Q: What does a mean-field microkinetic model on RPBE//rev-vdW-DF2 (worse than guessing on published processes) give for Ir growth on Ir(100) by thermal ALD, half-cycle A: IrF₆, half-cycle B: B₂H₆ (doses: 10 Pa for 2 s then 100 Pa for 10 s, with 5 s purges) (remark: this model missed its lab check; saturation is unsure, as dense layers rebuild the surface; no growth of Ir, with solid B favoured; that may be false, as this functional puts deposition too far uphill)?
A: The net Ir deposition per ALD cycle at 100 °C is 0.00 atoms/nm² and the net Ir deposition per ALD cycle at 200 °C is 0.018 atoms/nm².